Computed values

Within GGA-PBEsol, atomic oxygen adsorbed on the (111) surface of Ni (nickel) [Fm-3m] (stepped (557) face without reconstruction, close-packed A ledges with square microfacets, 12.0 Å terrace width, one O adatom per 7.3 Å of ledge, occupying an fcc hollow midway between ledges and binding 3 terrace Ni atoms) is found to have a Δz above the unrelaxed top layer of the terrace of 1.15 angstrom and a closest O-Ni contact of 1.81 angstrom.
Within GGA-PBEsol, atomic fluorine adsorbed on the (110) surface of Mo (molybdenum) [Im-3m] (surface: vicinal (5 4 -1), unreconstructed, step direction: [1-11], terrace width: 11.5 Å, coverage: 1 F per 8.1 Å of step, site: terrace center, Mo neighbors: 1 (terrace)) is found to have a Δz above the unrelaxed top layer of the terrace of 2.05 angstrom and a closest F-Mo contact of 1.90 angstrom.